r2SCAN+rVV10 with HSE06 band edges gives N on Se's site in Cu2MoSe4 (P-42m) (in the growth that favours it most) a midgap formation energy of 2.52 eV.